## cubic BaSi2, Y replacing Ba, 1-in-8 replacement
LDA results
calculated HOMO-LUMO energy gap ΔE_HL: 0.000 eV

## Ba1 O3 Zr1 (Imma, No. 74), Bi replacing Zr, 1-in-8 replacement
HSE06 results
calculated HOMO-LUMO energy gap ΔE_HL: 0.000 eV

## Cd5 Hg1 Sb1 Se5 (R3, No. 146), distant dopant pair
LDA results
calculated HOMO-LUMO energy gap ΔE_HL: 0.000 eV

## Ge1 S4 Se4 Sn3 (P2/m, No. 10), Cl replacing S (next to 3 Sn), 1-in-8 replacement
rVV10 results
calculated HOMO-LUMO energy gap ΔE_HL: 0.000 eV

## BaLaNiBiO6 (Cm), neutral O vacancy (site 3 of 4), 30-atom cell
r²SCAN+rVV10 results
calculated HOMO-LUMO energy gap ΔE_HL: 0.177 eV

## Ge3 Si5 Sn4 (Pm, No. 6)
r²SCAN+SOC results
calculated HOMO-LUMO energy gap ΔE_HL: 0.000 eV

## Al1 Ga3 In3 Sb7 (Cm, No. 8), neutral Ga on the Sb site (site 6 of 7), calculated in a cell of 42 atoms
N12 results
calculated HOMO-LUMO energy gap ΔE_HL: 0.000 eV

## Hg2Zn2SeTe3 (R3m), As substituting for Se, 1 in 4
BLYP results
calculated HOMO-LUMO energy gap ΔE_HL: 0.000 eV

## As3 Ga2 In2 P1 (P3m1, No. 156), neutral In-site vacancy (next to 4 As), calculated in a cell of 32 atoms
PBEsol results
calculated HOMO-LUMO energy gap ΔE_HL: 0.000 eV

## Al1 As5 In6 Sb2 (P1, No. 1), neutral In on the Sb site (next to 1 Al and 3 In), calculated in a cell of 28 atoms
PBEsol results
calculated HOMO-LUMO energy gap ΔE_HL: 0.000 eV

## Ge2 S9 Se1 Sn8 (P1, No. 1)
HISS+SOC results
remark: doubtful: the k-points may have missed a band edge, or a crossing of bands
calculated HOMO-LUMO energy gap ΔE_HL: 0.173 eV

## B1 Ga3 In4 P8 (P2, No. 3), neutral In-site vacancy (site 2 of 4), calculated in a cell of 32 atoms
HSE06 results
remark: doubtful: the moment doesn't fit the electron count, so bands are partly filled on this k-mesh
calculated HOMO-LUMO energy gap ΔE_HL: 0.000 eV
total magnetic moment per cell: 2 μB
highest spin moment of any atom: 0.354 μB

## As4 Ga1 In3 (Cm, No. 8), Pb replacing Ga (site 1 of 2), 1-in-6 replacement
r²SCAN+rVV10 results
calculated HOMO-LUMO energy gap ΔE_HL: 0.000 eV

## NaCl-type SnSe, Cr replacing Sn, 1-in-16 replacement
HSE06 results
remark: doubtful: the moment doesn't fit the electron count, so bands are partly filled on this k-mesh
calculated HOMO-LUMO energy gap ΔE_HL: 0.000 eV
total magnetic moment per cell: 4.5 μB
highest spin moment of any atom: 4.138 μB

## pyrite-type SiN2, Ni replacing N, 1-in-32 replacement
HSE06 results
calculated HOMO-LUMO energy gap ΔE_HL: 2.367 eV
total magnetic moment per cell: 1 μB
highest spin moment of any atom: 0.441 μB

## Al1 La1 Se3 (C2/m, No. 12), As replacing Se (next to 2 Al), 1-in-18 replacement
DSH results
calculated HOMO-LUMO energy gap ΔE_HL: 1.307 eV
total magnetic moment per cell: 1 μB
highest spin moment of any atom: 0.296 μB